Simulation summary

Formula	Case	Method	Remark	Result
Hf2Si2O5N2 in the amorphous state	reaction Si-O + HCl → Si-Cl + H-O of one molecule with one Si-O bond, at one 1.6 Å bond picked for a low transition state and for a low product, with the attacked Si bonded to 3 O and 1 N, and the leaving O to 1 Si and 1 Hf at an angle of 137° to the bond	rev-vdW-DF2 on r2SCAN+rVV10 geometries	barely checked against measurements; a learned potential made the glass; probably about 0.2 eV too low, to judge by coupled cluster on molecules; the search is unsure in glasses with a metal; the attacked bond doesn't fully break; a higher saddle may lie on the way	reaction barrier measured from the free molecule and the empty glass 0.64 eV
amorphous hydrogenated silicon carbide (a-SiC:H) containing 42 at.% hydrogen (Si40C44H60 model)	reaction Si-C + CH3OH → Si-OCH3 + H-C of one molecule with one Si-C bond, at one 1.88 Å bond picked as typical, with the attacked Si bonded to 3 C and 1 Si, and the leaving C to 2 H and 2 Si at angles of 101°, 113° and 116° to the bond	r2SCAN on r2SCAN+rVV10 geometries	barely checked against measurements; the glass is a bond-switching model; probably about 0.2 eV too low, to judge by coupled cluster on molecules	reaction barrier measured from the free molecule and the empty glass 3.31 eV; activation energy relative to the molecule's lowest-energy state next to the bond 2.95 eV
a-SiOCN containing 11 at.% H (Si40O40N18C10H14 cell)	reaction Si-N + H2S → Si-SH + H-N of one molecule with one Si-N bond, lowest located in a site search for this bond type	r2SCAN+rVV10	barely checked against measurements; the glass is a bond-switching model; probably about 0.2 eV too low, to judge by coupled cluster on molecules; the attacked bond doesn't fully break	reaction barrier measured from the free molecule and the empty glass 0.14 eV